DFT (r2SCAN) gives Os in P63/mmc (in shear on (0001) along [1-100], other stresses relaxed) a frequency of the softest non-translational phonon mode in a small supercell under 12.2% shear strain (negative values denote imaginary modes) of 2.27 THz.

PBEsol on HSE06 geometries predicts that the F–P complex (F_N–P_N) in GaN (charge +1, spin 1/2, about C1 symmetry, nucleus: P with 4 Ga at 2.22 to 2.25 Å, part of the defect, 2.23 Å from the atom with the most spin) (remark: this charge is never the stable one; the isotropic part lacks core polarization; in a test radical the isotropic part was over 25% off the all-electron value) has an isotropic component of the phosphorus-31 hyperfine tensor of 31.5 MHz and an anisotropic part of the ³¹P hyperfine tensor, (A∥ − a_iso)/2 of 10.6 MHz.

DFT (PBEsol) gives substitutional Al on an Ni site at the coincidence interface between Pnma NiSi(010) and Ta-terminated WC-type TaN(0001) (one solute atom per 1.42 nm², matched at 5:19 surface cells, rotated by 7.4°, TaN strained by 3.5% and -3%) (remark: the same calculation in r2SCAN missed its lab check; an idealized interface, with no sites tried inside the TaN; the conductor would break within itself first) a Rice-Wang ΔW_sep per solute, solute retained on the cleaved NiSi surface (< 0 embrittling) of -0.62 eV.

optB88-vdW//rev-vdW-DF2 gives dissociation of adsorbed CH3C(CH3)NCCH2 into adsorbed CH3CCH3 and CH2CN on Al/Cu-terminated η2-CuAl(001) (axis setting b < c < a) (remark: the same calculation in rev-vdW-DF2 missed its lab check) an activation energy from the adsorbed reactant of 1.06 eV.

DD-PBE0 on HSE06 geometries gives the Zr–F complex (Zr_Si–F_i) in low quartz (O2Si) (charge 0, spin 1/2, about C1 symmetry, nucleus: Si with 4 O at 1.60 to 1.62 Å, 4.58 Å from the atom with the most spin) (remark: the isotropic part lacks core polarization) an isotropic HFCC of ²⁹Si of 0.61 MHz and an axial spin-dipolar term b of the ²⁹Si A-tensor (A∥ = a_iso + 2b) of -0.25 MHz.

RPBE predicts that Mg at the coherent Rh(111)/Ru(0001) interface (one solute atom per 0.75 nm², matched at 1:1 surface cells, rotated by 0°, Ru strained by -0.6% and -0.6%) (remark: the same calculation in r2SCAN missed its lab check; an idealized interface, with no sites tried inside the Ru; the conductor would break within itself first) has a change in ideal work of separation per segregant atom, Rice-Wang thermodynamic model, segregant on the Ru fracture surface (negative if embrittling) of 0.21 eV.

PBEsol + non-self-consistent spin-orbit coupling on rescaled r²SCAN geometries gives an unsupported (101) film with a thickness of 0.78 nm, made of SiTa2 in I4/mcm (12 atomic layers, both faces Ta-terminated and cut 0.34 Å above the next Si layer, 300 K, current along [010]) (remark: not checked against measurements) a ballistic conductance per unit width at E − E_F = -0.2 eV of 3.45 G₀/nm, a ballistic conductance per unit width at E − E_F = -0.1 eV of 3.12 G₀/nm, a ballistic conductance per unit width at E − E_F = +0.1 eV of 3.29 G₀/nm and a ballistic conductance per unit width at E − E_F = +0.2 eV of 3.37 G₀/nm.

HSE06 ΔSCF gives an O atom (bonded to 3 Si at 1.82 to 1.90 Å; 2.6 Å from the defect's centre; 0.4 Å into the 4H-SiC from the interface at the C face (000-1) of 4H-SiC) at a Si vacancy (charge +2; 1.4 Å into the 4H-SiC from the interface at the C face (000-1) of 4H-SiC) in a stack of SiO2 on the polar faces of 4H-SiC (remark: atoms' shifts narrowly missed their lab check; one small model of the interface; atoms move off their sites; includes this model's interface dipole) an O 1s binding energy shift relative to the average inside the defect-free amorphous SiO2 of 2.07 eV.

DFT (r2SCAN) predicts that polar orthorhombic (Pca21) HfO2 with Ag on 6.25% of the cation sites and compensating vacancies on 4.69% of the O sites (stress-free, one quasi-random Hf30Ag2O61 cell) (remark: not checked against measurements) has a lattice parameter a of 5.240 Å, a unit-cell edge b of 5.036 Å and a lattice constant c of 5.095 Å.

r²SCAN+rVV10 predicts that N-doped Pca2₁ HfO2 with N substituting on 3.12% of the anion sublattice and compensating O vacancies on 1.56% of O sites ((001) film at 0% biaxial strain, Hf32O61N2 cell) (remark: not checked against measurements) has a lattice parameter a of 5.227 Å, a unit-cell edge b of 5.020 Å and a lattice constant c of 5.063 Å.

DFT (r2SCAN) predicts that the 16 O atoms (those within 4 Å of the defect) at an O vacancy with one H 2.3 Å away (charge +1; as H on metal; the missing O was bonded to 1 In, 1 Ga and 2 Zn; the metals nearest to the vacant site are Ga at 2.0 Å, Zn at 2.2 Å, Zn at 2.4 Å, In at 3.0 Å and Ga at 3.1 Å) in InGaZnO4 in the amorphous state (remark: not checked against measurements; a learned potential made the glass; without the cell's charged background, about 0.2 eV higher per unit of positive charge) has a mean initial-state O 1s core-level shift (CLS) in binding energy vs. the same atoms without the defect of 0.12 eV.

RPBE predicts that grain boundary diffusion of Si along the Σ5 (310)[001] symmetric tilt grain boundary in fcc Ir (remark: the same calculation in r2SCAN missed its lab check) has a Q = E_f + E_m along [001] (E_f = 0 if no defect must form) of 1.81 eV, a Q = E_f + E_m along [1-30] (E_f = 0 if no defect must form) of 1.99 eV, a change in diffusion activation energy from bulk to boundary (direction of lowest activation energy) of -1.18 eV and a segregation-corrected activation energy difference, Q_gb + E_seg − Q_bulk (easiest direction) of -2.07 eV.

hybrid DFT (HSE06) gives a Si dangling bond (backed by two N and one O) with added O near the interface of Si4O5N2 on Si(001) (4.1 Å into the amorphous Si4O5N2 from interface 1) (remark: one site in one model; the passivant also bonds to other atoms; its rebonding leaves an atom further out short of a bond; this method missed its lab check) an a_iso (29Si, atom with the most spin, q = 0) of -364.5 MHz.

r²SCAN+rVV10 predicts that a shorted capacitor of polar (Pca21) Hf0.5Zr0.5O2 (001) between Ti-ended TiN(111) electrodes (8 cation planes thick, ordered alloy, rock-salt TiN strained to fit the film, abrupt single-domain model, polarization counted from cubic fluorite, with Zr in place of all the outermost cations at its top interface, polarized toward the top interface, planes counted from the interface that the polarization points away from) (remark: not checked against measurements) has an average Bader charge of the cations in cation plane 1 of 2.19 e, an average Bader charge of the cations in cation plane 2 of 2.67 e, an average Bader charge of the cations in cation plane 3 of 2.67 e, an average Bader charge of the cations in cation plane 4 of 2.67 e, an average Bader charge of the cations in cation plane 5 of 2.67 e and an average Bader charge of the cations in cation plane 6 of 2.66 e.

rev-vdW-DF2 gives the reaction TiCpCl3* + H* → TiCpCl2* + HCl* on Al-terminated Al3Ti(110) precovered with 17.1 H per nm² (1.4 nm² cell) (remark: this method missed its lab check on clean surfaces' barriers; the layer rearranges into a higher form than its reference, and a lower one may exist; the search may have missed a lower arrangement of the layer) an E_a relative to separately adsorbed reactants of 2.31 eV.

rev-vdW-DF2 gives CH2CH2OH adsorbed on Ru(0001) precovered with 1.9 (MeCp) per nm² (1.59 nm² cell) a sum of net atomic Bader charges over the adsorbate of -0.31 e, a ΔΦ_ads of -0.17 eV and a maximum harmonic vibrational wavenumber of the adsorbate of 3415 cm⁻¹.

HSE06 ΔSCF on r²SCAN+rVV10 geometries gives an N atom (in H7NSi3; bonded to 3 Si) of reacted trisilylamine (split into H7NSi3 (on N) and 2 × H (on Al)) on AlN(10-10) (clean surface) (coverage 1.08 per nm²) (remark: not checked against measurements; other products may be lower) a N 1s core-level shift with respect to N bound to 3 Si atoms in gaseous SiH3(NSi2H6) of -0.85 eV.

optB88-vdW on rev-vdW-DF2 geometries predicts that an ordered monolayer of the thiol C4H10S (R-SH → RS* + H*, R = butyl, H* on a surface anion) on unpassivated (110) face of rutile-structured GeO2 (2.8 molecules per nm², 1 per cell) (remark: not checked against measurements; sensitive to the slab's thickness) has a grafting energy per molecule from the vapour onto the ungrafted surface (favourable when negative) of -1.91 eV.

DFT (r2SCAN) predicts that O vacancy in the vicinity of the a-InGaZnO4/a-SiO2 interface (model no. 2) (0.5 Å into the amorphous InGaZnO4 from interface 2) (remark: one site in one model; a metastable level in HSE06; the glass itself may hold the carrier; the defect moves or rebonds away from this site; the same calculation in HSE06 missed its lab check) has a (+1/0) charge transition level above the VBM of amorphous InGaZnO4 of 0.37 eV.

PBEsol on HSE06 geometries predicts that the B–H complex (B_Mg–H_i) in MgO (charge +1, spin 1/2, about Cs symmetry, nucleus: Mg with 6 O at 2.03 to 2.12 Å and 1 B at 2.52 Å, 2.52 Å from the atom with the most spin, mean of 2 alike) (remark: this charge is never the stable one) has an e²qQ/h for ²⁵Mg of -0.62 MHz and a N↑ − N↓ in the atom's Voronoi cell of 0.004 electrons.

RPBE ΔSCF on r²SCAN+rVV10 geometries predicts that an F atom (bonded to 3 Co of the surface) of the adsorbed product of the step WF6 → WF5* + F* on clean Co(0001) surface (coverage 1.19 per nm²) (remark: its lab check passed, but had no case like this; the product may have lower forms) has a F 1s binding energy (referenced to the Fermi level, calibrated to one measured line) of 683.75 eV.

PBEsol ΔSCF on r²SCAN+rVV10 geometries gives a surface N atom (bonded to 5 Ti, and to Al of the adsorbate; 0.2 Å above the adsorbate-free surface's top heavy atom) beside intact adsorbed AlMeCl2 on TiN(100) (clean surface) (coverage 0.86 per nm²) (remark: its lab check passed, but had no case like this) a N 1s binding energy (referenced to the Fermi level, calibrated to one measured line) of 397.45 eV and a ΔBE(N 1s) vs. the substrate peak of 0.02 eV.

RPBE//rev-vdW-DF2 gives CH3CHOH adsorbed on Mo(110) precovered with 2.3 (Cp) per nm² (1.75 nm² cell) (remark: the same calculation in rev-vdW-DF2 missed its lab check on clean surfaces) a ΔE_form with CH4, H2O and H2 gases as the energy reference of 2.69 eV.

DFT (r2SCAN) gives the C–H complex (C_i–H_i) in C in Fd-3m (charge 0, Cs symmetry, local vibrational mode: the 7th highest of 7, mostly of atoms other than the defect's H and C) a harmonic isotope shift ν(¹³C) − ν(¹²C) for substitution of the defect C atom of -1.4 cm⁻¹.